FeAsTe (space group P21/c); DFT-HSE06; lattice parameter a 6.154 Å; cell length b 6.108 Å; lattice constant c 6.180 Å; crystal density 8.119 g/cm³; mean distance to the closest neighbouring atom 2.392 Å; conventional-cell β 114.5 degrees [experimental value: density 7.98 g/cm³ (arsenopyrite type, 298 K, X-ray density)]
monoclinic TiSnS4 (space group No. 8); rVV10; lattice parameter a 6.236 Å; cell length b 3.602 Å; lattice constant c 11.70 Å; crystal density 3.727 g/cm³; mean distance to the closest neighbouring atom 2.532 Å; average nearest-neighbor distance around Sn (CN = 6) 2.584 Å
rhombohedral Ag2TlBiCl6 (space group No. 146); DFT-PBEsol; lattice parameter a 7.050 Å; lattice constant c 18.92 Å; crystal density 5.148 g/cm³; mean distance to the closest neighbouring atom 2.703 Å; average nearest-neighbor distance around Ag (CN = 6) 2.730 Å
monoclinic KSeO2F (space group No. 11), [100] axis strained uniaxially by +0.8%; DFT-HSE06; lattice parameter a 4.572 Å; cell length b 6.095 Å; lattice constant c 7.374 Å; crystal density 2.882 g/cm³; mean distance to the closest neighbouring atom 1.926 Å; distance from selenium to the closest atom in its first coordination shell 1.633 Å